{"compound": "Sr2ScTaO6", "space_group": "P4/mmm", "method": "LAK", "theoretical electronic band gap [eV]": 1.93}
{"compound": "WMo2", "space_group": "I4/mmm", "method": "DFT (PBEsol)", "theoretical electronic band gap [eV]": 0.00}